Simulation summary

* Ac6MoO12 (#148): r²SCAN+SOC hole-band spin splitting 0.00 meV, VB spin-splitting coefficient α 0.00 eV Å, conduction-band spin splitting 0.00 meV, spin-splitting strength α in the conduction band 0.00 eV Å
* ScMgZr2O (#123): DFT-r2SCAN orbital-resolved DOS at EF for Sc 3d (eV⁻¹ per Sc atom) 0.56, orbital-resolved DOS at EF for Zr 4d (eV⁻¹ per Zr atom) 0.88, orbital-resolved DOS at EF for O 2p (eV⁻¹ per O atom) 0.069
* Cu5Mn2O10 (P-1): r²SCAN+U E(VB) − E(VB−1) in the spin channel of the valence-band maximum 0.06 eV
* Sc2Ni3Si (#194): DFT-r2SCAN orbital-resolved DOS at EF for Sc 3d (eV⁻¹ per Sc atom) 0.44, orbital-resolved DOS at EF for Ni 3d (eV⁻¹ per Ni atom) 0.38, orbital-resolved DOS at EF for Si 3p (eV⁻¹ per Si atom) 0.30
* K10Po4Se (#87): r²SCAN+rVV10 hull distance 11 meV/atom, cohesive energy 2.55 eV atom⁻¹, density 3.19 g cm⁻³, E_form (SOC) -1.049 eV atom⁻¹
* SrRh(PO4)2 (#12): DFT-r2SCAN Néel temperature 17 K, magnetic ordering temperature in the mean-field approximation 34 K, Weiss constant θ -52 K, energy width of the spin-wave spectrum 25 meV, maximum magnon velocity 14 km/s
* MoMn2B4 (#71): DFT-r2SCAN G-modulus 205 GPa, tensile modulus 488 GPa, Poisson's ratio 0.19, density 6.92 g cm⁻³, bulk modulus 259 GPa, universal elastic anisotropy (AU) 0.05
* MnBrCl2 (#12): DFT-HSE06 theoretical smallest direct band-gap energy Eg,dir 1.99 eV